When Mn2HfTeO8 (Cmmm) is calculated with HSE, the computed bandgap energy is 0.00 eV.

We ran r2SCAN-L on Hf5Ru3 (P4/mmm) and found that its V/N is 18.1 A^3/atom.

We ran r²SCAN on NbIr3Al2 (P4/mmm) and found that its elastic modulus C33 is 425.0 GPa, its elastic modulus C44 is 161.3 GPa, its ν_VRH is 0.268, its isotropic aggregate VP is 5.701 km/s, its shear sound speed (polycrystalline) is 3.212 km/s and its elastic Debye temperature θD is 438.9 K.

When Ag2HgSiSSe3 (Cm) is calculated with HSE, the cell parameter a is 8.134 Å, the lattice parameter b is 8.204 Å, the cell length c is 7.233 Å, the ρ_calc is 5.907 g/cm^3, the nearest-neighbor distance averaged over all atoms is 2.357 Å and the lattice angle β of the conventional cell is 123.8 °.